{"compound": "gas-phase dissociation SiH3(NHtBu) → SiH3 + NHtBu", "method": "r2SCAN-D4//ωB97X-D3(BJ)", "remark": "not checked against measurements", "dissociation energy at 0 K [eV]": 3.77}
{"compound": "beryllium-doped wurtzite ZnO (50% of cation sites)", "system": "zero external stress, random alloy modelled by one Zn24Be24O48 SQS", "method": "HSE06", "remark": "not checked against measurements", "unit-cell parameter a [Å]": 2.975, "c-axis lattice constant [Å]": 4.789}